HgO (space group P3221), H substituting for O, 3.7% H by HSE06+D3(BJ) → computed widest gap near the Fermi level 2.484 eV, computed gap between filled and empty levels 0.000 eV [experiment: undoped HgO (montroydite, Pnma): band gap = 1.9 eV]
ZnSe (space group Cm), Cu substituting for Zn (site 3 of 6), 1 in 18 by PBEsol → computed widest gap near the Fermi level 0.906 eV, computed gap between filled and empty levels 0.000 eV [experiment: undoped ZnSe (zincblende, F-43m): band gap = 2.7 eV (298 K)]
BiPS (space group Pnma, No. 62) by HSE06 (remark: doubtful: it includes the strain energy of another functional's geometry) → formation energy 0.0 eV/atom
Hf2ZrIrAu2Al3 (space group Amm2) by WC → computed band gap 0.0 eV